Calculated properties

1. tetragonal uranium rhenium carbide U2ReC2 (I4/mmm), spin-restricted: r²SCAN G-modulus 44.4 GPa, Young modulus 124 GPa
2. orthorhombic CNRbS (Pmc21): GGA-PBEsol ΔHf -0.40 eV/atom [measured: CNRbS (Pbcm): formation enthalpy = -54 kcal/mol, or -0.585 eV/atom (298 K)]